Simulation summary

When unstrained O3V2 (R-3c) is measured, the ordered moment is 1.2 μB (for V). According to r²SCAN, corundum-type O₃V₂ (space group R3̄c) (+2.4% axial strain along [0001] at fixed cross-section) has a mean density of states in a window of roughly ±0.2 eV centred on E_F of 0.473 states/eV per atom, a largest on-site spin moment of 1.672 μ_B, a total energy per atom referenced to zero strain of 6.181 meV/atom and a uniaxial stress (+ tensile, − compressive) of 8.449 GPa. At the DFT-LDA level, RuV₇ (space group Im3̄m) shows a mean density of states in a window of roughly ±0.2 eV centred on E_F of 1.312 states/eV per atom. According to r2SCAN+D3(BJ)-ATM+SOC, ZrIrCu (space group Cmcm) (at 20 GPa) has a mean density of states in a window of roughly ±0.2 eV centred on E_F of 0.510 states/eV per atom. At the WC level, SZr₂ (space group P6₃/mmc) (uniaxially strained by +0.75% along [0001]) shows a mean density of states in a window of roughly ±0.2 eV centred on E_F of 0.476 states/eV per atom. At the GGA-PBEsol level, TaSnSe2 (space group P-6m2) (-1.5% uniaxial strain along [1-100]) shows a mean density of states in a window of roughly ±0.2 eV centred on E_F of 0.394 states/eV per atom, a ⟨v_F⟩ of 5.160 10⁵ m/s, a total energy per atom referenced to zero strain of 1.981 meV/atom and a uniaxial stress (+ tensile, − compressive) of -1.904 GPa. At the optB88-vdW level, GaMg₆Sn (space group P4/mmm) shows a mean density of states in a window of roughly ±0.2 eV centred on E_F of 0.437 states/eV per atom. At the rev-vdW-DF2 level, BiIn₂SbTe₆ (space group Cm) shows a mean density of states in a window of roughly ±0.2 eV centred on E_F of 0.122 states/eV per atom. According to rev-vdW-DF2, ZnFe7N2 (space group I4/mmm) has a mean density of states in a window of roughly ±0.2 eV centred on E_F of 0.903 states/eV per atom, a spin polarization P close to the Fermi level of -50.73 % and a largest on-site spin moment of 2.789 μ_B. At the HSE12s level, Mg₃PtSi₂Y₃ (space group P6̄2m) shows a mean density of states in a window of roughly ±0.2 eV centred on E_F of 0.268 states/eV per atom. According to r²SCAN, Ca₃GaZn₂ (space group P4/mmm) (+0.5% equibiaxial strain in (100)) has a mean density of states in a window of roughly ±0.2 eV centred on E_F of 0.490 states/eV per atom, a total energy per atom referenced to zero strain of 0.205 meV/atom and a mean in-plane stress σ_∥ (positive = tensile) of 0.352 GPa. According to PBEsol+SOC, C₄HfNbSi₂ (space group P3m1) (-2.25% equibiaxial strain in (0001)) has a mean density of states in a window of roughly ±0.2 eV centred on E_F of 0.384 states/eV per atom. According to GGA-PBEsol, NbNiPt₂ (space group Pmmn) has a mean density of states in a window of roughly ±0.2 eV centred on E_F of 0.524 states/eV per atom, a Hill shear modulus of 101.3 GPa, a Hill Young's modulus E_H of 269.9 GPa, a Poisson's ratio (Voigt–Reuss–Hill average) of 0.332, a polycrystalline longitudinal elastic wave velocity v_l of 5.058 km s⁻¹ and a S-wave velocity of the polycrystalline material of 2.538 km s⁻¹. At the GGA-PBEsol level, CaCo₃GeSn (space group P6̄m2) shows a mean density of states in a window of roughly ±0.2 eV centred on E_F of 0.972 states/eV per atom, a Hill shear modulus of 70.19 GPa, a Hill Young's modulus E_H of 177.4 GPa, an elastic stiffness constant C11 of 183.0 GPa, an elastic stiffness constant C12 of 62.05 GPa and an elastic stiffness constant C13 of 101.4 GPa. According to AM05, Al₂NbTi₂ (space group Amm2) (lattice parameters set to Ti₂VAl₂ values) has a mean density of states in a window of roughly ±0.2 eV centred on E_F of 0.861 states/eV per atom. At the LAK level, CaGaInLa (space group F4̄3m) shows a mean density of states in a window of roughly ±0.2 eV centred on E_F of 0.639 states/eV per atom and a ⟨v_F⟩ of 5.812 10⁵ m/s. At the PBEsol+SOC level, TiFe3Al2 (space group P4/mmm) shows a mean density of states in a window of roughly ±0.2 eV centred on E_F of 0.978 states/eV per atom, a largest on-site spin moment of 0.930 μ_B and a largest magnitude of the atomic orbital moment μ_L of 0.052 μ_B. At the rMS-RPBEl level, ordered CuS₀.₄Se₀.₂Te₀.₄ (space group R3m) shows a mean density of states in a window of roughly ±0.2 eV centred on E_F of 0.743 states/eV per atom. At the TPSS level, AgAuCa₂ (space group Fm3̄m) shows a mean density of states in a window of roughly ±0.2 eV centred on E_F of 0.730 states/eV per atom and a ⟨v_F⟩ of 6.151 10⁵ m/s. At the HISS level, NbCr2C2 (space group R-3m) (+1.5% uniaxial strain along [1-100], other dimensions held) (remark: doubtful: a control may not isolate what it is meant to, or may not be quite as described) shows a mean density of states in a window of roughly ±0.2 eV centred on E_F of 0.573 states/eV per atom, a total energy per atom referenced to zero strain of 0.706 meV/atom and a uniaxial stress (+ tensile, − compressive) of 6.836 GPa. According to GGA-PBEsol, BaGe₂ (space group P3̄m1) has a mean density of states in a window of roughly ±0.2 eV centred on E_F of 0.160 states/eV per atom and a ⟨v_F⟩ of 4.421 10⁵ m/s. At the optB88-vdW level, Pt3SeS3Te2 (space group P3m1) shows a mean density of states in a window of roughly ±0.2 eV centred on E_F of 0.364 states/eV per atom. At the r2SCAN+D3(BJ) level, Ge3Si2C (space group I-4m2) (at 10 GPa) shows a mean density of states in a window of roughly ±0.2 eV centred on E_F of 0.023 states/eV per atom. At the GGA-PBEsol level, HfN₂V₃ (space group Amm2) (lattice parameters set to HfZr₃N₂ values) shows a mean density of states in a window of roughly ±0.2 eV centred on E_F of 1.055 states/eV per atom, a spin polarization P close to the Fermi level of 3.66 % and a largest on-site spin moment of 0.935 μ_B. At the HSE level, Sn2Cd2STe2Se (space group Pm) shows a mean density of states in a window of roughly ±0.2 eV centred on E_F of 0.109 states/eV per atom.